Computed values

AlB5As6 (Pm)
functional: DFT-PBE
theoretical maximum gap around the Fermi energy: 0.501 eV
theoretical energy separation between the highest filled and lowest empty states: 0.501 eV